Compound & Case & Functional & Remark & Initial-state O 1s binding-energy shift (relative to its element's mean in the defect-free film) [eV] & Initial-state O 1s binding-energy shift (relative to the same atom without the defect) [eV] \\
\hline
amorphous 3:2:1 indium-gallium-zinc oxide & O atom (bonded to 3 In and 1 Zn; 3.59 Å from the defect) at an O vacancy (charge +2; the missing O was bonded to 1 Ga and 3 Zn; nearest metals Zn at 2.4 Å, Zn at 2.5 Å, Zn at 2.6 Å, Ga at 2.7 Å and In at 3.1 Å) & r2SCAN & not checked against measurements; a learned potential made the glass; without the cell's charged background, about 0.2 eV higher per unit of positive charge; with the core hole its sign may differ & -0.24 & 0.09 \\